{"formula": "plutonium monoantimonide", "sg": "Fm-3m, cubic", "case": "(001)-oriented surface, 9.2-Å-thick slab", "xc": "r2SCAN", "density of states within about 0.2 eV of the Fermi energy [states/eV per atom]": 0.604, "spin polarization P close to the Fermi level [%]": 92.81, "maximum local spin moment [μ_B]": 5.109}
{"formula": "CaYAl2Si2", "sg": "C2/m", "xc": "r²SCAN+SOC", "density of states within about 0.4 eV of the Fermi energy [states/eV per atom]": 0.366}
{"formula": "Sc3Ir2Zn", "sg": "P4/mmm", "xc": "vdW-DF2", "density of states within about 0.4 eV of the Fermi energy [states/eV per atom]": 0.527}
{"formula": "Pd2In3", "sg": "P-3m1", "case": "(11-20) surface, 6.8 Å film", "xc": "PBEsol", "electron work function [eV]": 4.43}
{"formula": "red lead", "sg": "Pbam, orthorhombic", "xc": "DD-r²SCANH", "calculated largest eigenvalue gap in the neighborhood of the Fermi level [eV]": 2.322, "calculated HOMO-LUMO gap [eV]": 2.322, "observed": "Pb3O4 (red lead, P42/mbc): band gap 2.14 eV"}
{"formula": "AgCuAu2Sn2", "sg": "C2/m, monoclinic", "case": "silver-site palladium (Pd_Ag), 1-in-6 replacement", "xc": "r2SCAN", "density of states within about 0.4 eV of the Fermi energy [states/eV per atom]": 0.312}
{"formula": "Mg2Al2S2Se3", "sg": "P-3m1, trigonal", "xc": "r²SCAN+D3(BJ)", "hole conductivity effective mass (directional harmonic mean) [m0]": 0.586}
{"formula": "Ag2Cu3Al8", "sg": "Cmmm, orthorhombic", "case": "neutral silver-on-copper antisite (Ag_Cu) (14-fold site), 26-atom simulation cell, with respect to the elemental phases", "xc": "r²SCAN+rVV10", "formation energy E_f [eV]": 0.81}